Computed values

formula; symmetry; system; functional; remark; surface energy σ [J/m²]
Y4PtIn3; P4/mmm; (110) surface, 7.5 Å film; HSE06; doubtful: it includes the strain energy of another functional's geometry; 0.97
SrNi2Ge2(101) slab; I4/mmm, no. 139; 3.8 Å thick film; vdW-DF2; doubtful: it includes the strain energy of another functional's geometry; 0.68